First-principles data

At the DFT-HSE06 level, monoclinic TiNb2O7 (010) (Cm) (outermost layer TiNb2O7, subsurface TiNb2O7, from the bulk band edges) shows an ionisation energy of 7.58 eV.
According to DFT-HSE06, the lithium-scandium pair (Li_{i}–Sc_{Ga}) in GaN has a pairing energy for (Sc_{Ga}–Li_{i})[+1] from Sc_{Ga}[0] + Li_{i}[+1] (energy cost of separating the pair) of 0.10 eV.
At the DFT-r2SCAN level, ScTi2N3 (Immm) shows a ΔEf of -2.01 eV atom⁻¹.
According to DFT-HSE06, Mg on In's site next to N on O's site in bixbyite In2O3 (Ia-3) has a pairing energy for EF at midgap (energy cost of separating the pair) of 2.24 eV, a pairing energy for EF at the CBM (energy cost of separating the pair) of -0.80 eV and a pairing energy for neutral defects (energy cost of separating the pair) of 1.39 eV.
According to r2SCAN with HSE06 band edges, substitutional fluorine on the selenium site (F_{Se}) in monoclinic SrCuSbOSe2 (P2_1/m) (2e Wyckoff site, (x, y, z) = (0.58, 0.25, 0.71)) has a number of unpaired spins in charge state +1 of 0.00, a number of unpaired spins in charge state -1 of 0.00, a number of unpaired spins in charge state -2 of 1 and a number of unpaired spins in charge state -3 of 0.00.
At the DFT-r2SCAN level, a statistically disordered mixed crystal of Cu2Zn0.5Mn0.5SiSe4 (Pmn2_1) shows a ΔEf of -0.50 eV atom⁻¹.
According to DFT-r2SCAN, monoclinic ordered GeTe0.2Se0.8 (31-2) (C2/m) (outermost layer Ge5TeSe4, subsurface Ge5TeSe4) has a scalar surface stress ½ Tr f (positive if tensile) of -1.1 N/m.
According to DFT-HSE06, triclinic GeAs2O7 (110) (P-1) (outermost layer half a plane of O, subsurface As, from the bulk band edges) has an EA of 6.07 eV.
According to DFT-r2SCAN, a titanium-site vacancy (V_{Ti}) in rutile (TiO2) (remark: sensitive to the host's soft mode; the host may rearrange around v_Ti(0)) has a (0/−4) CTL above the VBM of 0.31 eV.
According to DFT-r2SCAN, orthorhombic W3NiB3 (100) (Cmcm) (outermost layer W3NiB3, subsurface W3NiB3) has a scalar surface stress ½ Tr f (positive if tensile) of 3.1 N/m.
According to r2SCAN with HSE06 band edges, interstitial Ag in ZrO2 (P42/nmc) (remark: further charges may be stable) has a ZPL energy for electron capture by the +2 charge state of 4.19 eV, a Franck–Condon relaxation energy on electron trapping by the +2 charge state of 1.09 eV, a mean phonon energy ħω for electron capture at q = +2 of 56 meV, a lower bound to the Huang-Rhys S factor for electron capture at a centre in charge state +2 of 19.6, a classical barrier height Eb for radiationless electron capture at defect charge +2 of 2.20 eV and a peak photon energy emitted if electron capture by the +2 charge state is radiative of 3.10 eV.
According to DFT-HSE06, the (11-20) surface of Ba2Mg12Sn7 (P-3) (ending in Mg over Sn, from the bulk band edges) has an EA of 3.47 eV.